Within r²SCAN, Sr3ScSn2O9 (P-3m1) is found to have a log-log slope of magnetic moment versus volume of 0.35 and a bulk modulus B of 153 GPa. CoAl<sub>2</sub>TeO<sub>8</sub> (Cmmm, No. 65) was studied in r²SCAN+U, where its log-log slope of magnetic moment versus volume equals 1.01 and its bulk modulus B equals 220 GPa. CaFe2Al2C (P4/mmm) was studied in r²SCAN, where its log-log slope of magnetic moment versus volume equals 1.77 and its bulk modulus B equals 96.5 GPa. Within r²SCAN, MnGe<sub>2</sub> (C2/m, No. 12) is found to have a log-log slope of magnetic moment versus volume of 1.52 and a bulk modulus B of 56.0 GPa. Within r²SCAN, YNbSi (P4/nmm, No. 129) is found to have a log-log slope of magnetic moment versus volume of 0.28 and a bulk modulus B of 107 GPa. CuAuO<sub>2</sub> (C2/m, No. 12) was studied in r²SCAN, where its log-log slope of magnetic moment versus volume equals 0.28. Co2ZrIn (Fm-3m) was studied in r²SCAN, where its log-log slope of magnetic moment versus volume equals 1.33 and its bulk modulus B equals 135 GPa. Within r²SCAN, Zr<sub>2</sub>Fe<sub>2</sub>Ni<sub>5</sub> (C2/m, No. 12) is found to have a log-log slope of magnetic moment versus volume of 1.09 and a bulk modulus B of 174 GPa.